First-principles data

| Crystal | Symmetry | Functional | Result |
|---|---|---|---|
| rhombohedral Zn$_2$Zr$_2$C | R$\bar{3}$m | r²SCAN | interband ε2 (3 eV) 15; interband ε2 (5 eV) 6.6 |
| monoclinic ZnCdTeSe | Cc | r2SCAN+rVV10 shifted to the HSE06 gap | refractive index at long wavelengths 2.62; electronic permittivity 6.86; refractive index at 589 nm 2.93; birefringence at long wavelengths 0.033; birefringence at 589 nm 0.041; onset of direct absorption at 1 per μm 1.88 eV |
| monoclinic Cs$_2$GeSe$_4$ | C2/m | r2SCAN+rVV10 shifted to the HSE06 gap | computed onset above band gap 0.13 eV; onset of direct absorption at 10 per μm 3.23 eV; direct absorption at 589 nm 0.00 per μm; efficiency of an ideal solar cell 0.5 μm thick by direct absorption 7.8 % |
| Cu3GaS4 | I-42m | r²SCAN | mean interband ε2 from 800 to 2500 nm 8.9 |
| K4Ac3CdO8 | C2/m | r²SCAN | computed band gap 0.0 eV |
| orthorhombic Sn$_2$AlY$_2$ | Immm | r²SCAN | states at the Fermi level 0.49 per eV per atom |
| monoclinic Ag$_2$Gd$_2$SeS$_3$ | Cm | r²SCAN | electron mass (at 30° from c) 0.36 m_e; electron mass (at 7° from [101]) 0.42 m_e; electron mass (along b) 0.70 m_e |
| orthorhombic PdCr | Pnma | r²SCAN | mean Bader charge (Cr) 0.78 e; mean Bader charge (Pd) -0.78 e |